DFT results

The point defect Vac_Si⁰ (site 2 of 9) in CSi₃ (Pm, No. 6) (supercell size: 24 atoms) was studied in LDA, where its density of states within about 0.4 eV of the Fermi energy equals 0.187 states/eV per atom.